crystal, symmetry, method, net magnetic moment μ [μB/atom]
BaSn2S5, Fd-3m, r2SCAN+rVV10, 0.00
In2Si2Te3Se3, R3, rev-vdW-DF2, 0.00
KGe2H, P6_3mc, r2SCAN, 0.00
LaMg2Si2H, P4/mmm, r2SCAN, 0.00